Computed values

formula, space group, case, functional, result, experiment
akimotoite (MgSiO3), R-3, "W substituting for Mg, 1 in 14", DFT-HSE06, calculated widest gap near the Fermi level 4.447 eV; calculated gap between filled and empty levels 1.767 eV; net spin moment of the cell 2 μB; largest spin moment on one atom 1.489 μB, "undoped MgSiO3 (enstatite, Pbca): band gap 8.8 eV (300 K, normal-incidence specular reflectance)"
2H-niobium ditelluride, P63/mmc, "two-dimensional (2D) nanosheet, 2L", HISS, work function 5.35 eV, -
(001) Ir2RhAl8 surface, Immm, 17.1 Å thick film, HSE12s, work function 4.76 eV, -
ScVAu4, P4/mmm, "Zn substituting for Au (next to 5 Au, 4 Sc and 1 V), 1 in 16", DFT-PBEsol, density of states within about 0.4 eV of the Fermi level 0.576 states/eV per atom; spin polarisation near the Fermi level 48.14 %; net spin moment of the cell 5.888 μB; largest spin moment on one atom 1.624 μB, -